{"formula": "Na2Cu2SeS", "sg": "P-6m2", "xc": "r2SCAN+rVV10", "net moment [μB per atom]": 0.00}
{"formula": "Sr2Mg2Sb3", "sg": "C2/m", "xc": "r2SCAN+rVV10", "shear modulus [GPa]": 26, "Young's modulus [GPa]": 64}
{"formula": "CoBe4Si", "sg": "F-43m", "case": "spin-orbit: if heavy", "xc": "anisotropic Eliashberg theory in r2SCAN", "superconducting temperature by anisotropic Eliashberg theory in r2SCAN, with any correction for spin-orbit coupling [K]": 0.2}
{"formula": "Li6Zn3Ge3O4N4F4", "sg": "I-4", "xc": "HSE06", "volume [Å³ per atom]": 10.8}
{"formula": "SbNOF8", "sg": "P1", "case": "nonmagnetic calculation", "xc": "r2SCAN+rVV10", "density [g/cm³]": 3.62, "cohesive energy [eV/atom]": 3.23}
{"formula": "LaPtSb", "sg": "F-43m", "xc": "r2SCANh", "volume [Å³ per atom]": 26.5}
{"formula": "MgVO2", "sg": "P4/mmm", "case": "temperature: 300", "xc": "HSE06", "share of the heat-carrying phonons' scattering that is by four-phonon collisions at 300 K by the Boltzmann equation in HSE06 [%]": 10.0, "free path beyond which half of the heat is carried at 300 K by the Boltzmann equation in HSE06 [nm]": 38.3}
{"formula": "Cd3O2S", "sg": "Cc", "xc": "HSE06", "calculated band gap [eV]": 1.15}
{"formula": "Ti2Zn3Al3", "sg": "Pmmm", "xc": "PBEsol", "calculated band gap [eV]": 0.00}
{"formula": "PoO(SeO3)", "sg": "Pmc21", "xc": "r2SCAN+rVV10", "calculated band gap [eV]": 3.17}
{"formula": "(100)-oriented W3Mo surface", "sg": "Pm-3n", "xc": "r2SCAN+rVV10", "work function [eV]": 4.64}
{"formula": "Ga2AlV3O12", "sg": "C2/m", "xc": "r2SCAN+U", "static permittivity": 27.6}